Computed values

r2SCAN+SOC run on monoclinic ZnGeAsP in Cc, p-type carriers finished: peak thermoelectric power factor per relaxation time at 300 K = 11 ×10¹⁰ W/(m K² s), peak thermoelectric power factor per relaxation time at 600 K = 36 ×10¹⁰ W/(m K² s), peak thermoelectric power factor per relaxation time at 900 K = 68 ×10¹⁰ W/(m K² s)
r2SCAN+SOC run on triclinic Ba2As6O11 in P1, p-type carriers (remark: The holes are so heavy that they may hop rather than move in bands, which the calculation assumes) finished: peak thermoelectric power factor per relaxation time at 300 K = 5.5 ×10¹⁰ W/(m K² s), peak thermoelectric power factor per relaxation time at 600 K = 6.3 ×10¹⁰ W/(m K² s), peak thermoelectric power factor per relaxation time at 900 K = 6.8 ×10¹⁰ W/(m K² s)
r2SCAN+SOC run on stannite-type copper zinc germanium sulfide, p-type carriers (remark: The undoped crystal's own electrons and holes change the coefficient by 10 μV/K or more up to 10¹⁹ per cm³ at 900 K, and the second set's often at heavier doping and lower temperature too. Those values hang on the gap, and on giving electrons and holes the same relaxation time. r2SCAN usually makes a gap too narrow. HSE06 gives these bands a gap of 1.64 eV) finished: peak thermoelectric power factor per relaxation time at 300 K = 12 ×10¹⁰ W/(m K² s), peak thermoelectric power factor per relaxation time at 600 K = 41 ×10¹⁰ W/(m K² s), peak thermoelectric power factor per relaxation time at 900 K = 69 ×10¹⁰ W/(m K² s)
HSE06+SOC run on orthorhombic strontium lanthanum oxide (Sr2La2O5) in Cmce, p-type carriers finished: maximum PF/τ at 300 K with a Seebeck coefficient of at least 100 μV/K in magnitude = 10 ×10¹⁰ W/(m K² s)
r2SCAN+SOC run on monoclinic lanthanum cobalt carbide (LaCoC2) in Cc, p-type carriers (remark: The undoped crystal's own electrons and holes change the coefficient by 10 μV/K or more up to 10²⁰ per cm³ at 300 K, up to 10²¹ at 600 K and up to 10²¹ at 900 K, and the second set's often at heavier doping and lower temperature too. Those values, of which some even have their sign reversed, hang on the gap, and on giving electrons and holes the same relaxation time. r2SCAN usually makes a gap too narrow. HSE06 gives these bands a gap of 0.31 eV) finished: peak thermoelectric power factor per relaxation time at 300 K = 11 ×10¹⁰ W/(m K² s), peak thermoelectric power factor per relaxation time at 600 K = 15 ×10¹⁰ W/(m K² s), peak thermoelectric power factor per relaxation time at 900 K = 8.4 ×10¹⁰ W/(m K² s)
r2SCAN+SOC run on AgCuAl2Te4 in I-42m, holes (remark: The undoped crystal's own electrons and holes change the coefficient by 10 μV/K or more up to 10¹⁸ per cm³ at 900 K, and the second set's often at heavier doping and lower temperature too. Those values hang on the gap, and on giving electrons and holes the same relaxation time. r2SCAN usually makes a gap too narrow. HSE06 gives these bands a gap of 1.30 eV) finished: maximum PF/τ at 300 K with a Seebeck coefficient of at least 100 μV/K in magnitude = 5.8 ×10¹⁰ W/(m K² s), maximum PF/τ at 600 K with a Seebeck coefficient of at least 100 μV/K in magnitude = 24 ×10¹⁰ W/(m K² s)
r2SCAN+SOC run on rhombohedral lead tin telluride (PbSnTe2) in R-3m, p-type carriers (remark: The undoped crystal's own electrons and holes change the coefficient by 10 μV/K or more up to 10¹⁸ per cm³ at 300 K, up to 10¹⁹ at 600 K and up to 10²⁰ at 900 K, and the second set's often at heavier doping and lower temperature too. Those values hang on the gap, and on giving electrons and holes the same relaxation time. r2SCAN usually makes a gap too narrow. HSE06 gives these bands a gap of 0.06 eV) finished: maximum PF/τ at 300 K with a Seebeck coefficient of at least 100 μV/K in magnitude = 46 ×10¹⁰ W/(m K² s)
HSE06+SOC run on GaSe2 in P1, holes finished: peak thermoelectric power factor per relaxation time at 300 K = 9.1 ×10¹⁰ W/(m K² s), peak thermoelectric power factor per relaxation time at 600 K = 22 ×10¹⁰ W/(m K² s), peak thermoelectric power factor per relaxation time at 900 K = 34 ×10¹⁰ W/(m K² s)
r2SCAN+SOC run on triclinic magnesium tantalum oxide (Mg2Ta2O7) in P-1, conduction electrons finished: peak thermoelectric power factor per relaxation time at 300 K = 13 ×10¹⁰ W/(m K² s), peak thermoelectric power factor per relaxation time at 600 K = 24 ×10¹⁰ W/(m K² s), peak thermoelectric power factor per relaxation time at 900 K = 24 ×10¹⁰ W/(m K² s)
r2SCAN+SOC run on triclinic Li3VO4·8H2O in P1, p-type carriers (remark: The holes are so heavy that they may hop rather than move in bands, which the calculation assumes) finished: peak thermoelectric power factor per relaxation time at 300 K = 3.8 ×10¹⁰ W/(m K² s), peak thermoelectric power factor per relaxation time at 600 K = 3.5 ×10¹⁰ W/(m K² s), peak thermoelectric power factor per relaxation time at 900 K = 2.8 ×10¹⁰ W/(m K² s)
r2SCAN+SOC run on hexagonal Sr7H12Cl2 in P-6, conduction electrons finished: peak thermoelectric power factor per relaxation time at 300 K = 17 ×10¹⁰ W/(m K² s), peak thermoelectric power factor per relaxation time at 600 K = 32 ×10¹⁰ W/(m K² s), peak thermoelectric power factor per relaxation time at 900 K = 38 ×10¹⁰ W/(m K² s)
HSE06+SOC run on rocksalt calcium telluride in Fm-3m, conduction electrons finished: peak thermoelectric power factor per relaxation time at 300 K = 10 ×10¹⁰ W/(m K² s), peak thermoelectric power factor per relaxation time at 600 K = 28 ×10¹⁰ W/(m K² s), peak thermoelectric power factor per relaxation time at 900 K = 50 ×10¹⁰ W/(m K² s)
HSE06+SOC run on monoclinic calcium lead uranium oxide (CaPb2UO6) in P2_1/c, conduction electrons (remark: The electrons are so heavy that they may hop rather than move in bands, which the calculation assumes) finished: peak thermoelectric power factor per relaxation time at 300 K = 5.1 ×10¹⁰ W/(m K² s), peak thermoelectric power factor per relaxation time at 600 K = 5.0 ×10¹⁰ W/(m K² s), peak thermoelectric power factor per relaxation time at 900 K = 4.1 ×10¹⁰ W/(m K² s)
HSE06+SOC run on orthorhombic rubidium cadmium gold sulfide (RbCdAuS2) in Pcca, conduction electrons finished: peak thermoelectric power factor per relaxation time at 300 K = 4.7 ×10¹⁰ W/(m K² s), peak thermoelectric power factor per relaxation time at 600 K = 14 ×10¹⁰ W/(m K² s), peak thermoelectric power factor per relaxation time at 900 K = 26 ×10¹⁰ W/(m K² s)
r2SCAN+SOC run on tetragonal Bi2Ba5OTe in P4/mmm, conduction electrons (remark: The undoped crystal's own electrons and holes change the coefficient by 10 μV/K or more up to 10¹⁹ per cm³ at 600 K and up to 10¹⁹ at 900 K, and the second set's often at heavier doping and lower temperature too. Those values, of which some even have their sign reversed, hang on the gap, and on giving electrons and holes the same relaxation time. r2SCAN usually makes a gap too narrow. HSE06 gives these bands a gap of 0.39 eV) finished: maximum PF/τ at 300 K with a Seebeck coefficient of at least 100 μV/K in magnitude = 2.3 ×10¹⁰ W/(m K² s), maximum PF/τ at 600 K with a Seebeck coefficient of at least 100 μV/K in magnitude = 19 ×10¹⁰ W/(m K² s)
r2SCAN+SOC run on monoclinic LaAsP4 in P2_1/m, p-type carriers (remark: The undoped crystal's own electrons and holes change the coefficient by 10 μV/K or more up to 10¹⁸ per cm³ at 300 K, up to 10¹⁹ at 600 K and up to 10²⁰ at 900 K, and the second set's often at heavier doping and lower temperature too. Those values, of which some even have their sign reversed, hang on the gap, and on giving electrons and holes the same relaxation time. r2SCAN usually makes a gap too narrow. HSE06 gives these bands a gap of 0.63 eV) finished: peak thermoelectric power factor per relaxation time at 300 K = 14 ×10¹⁰ W/(m K² s), peak thermoelectric power factor per relaxation time at 600 K = 28 ×10¹⁰ W/(m K² s), peak thermoelectric power factor per relaxation time at 900 K = 36 ×10¹⁰ W/(m K² s)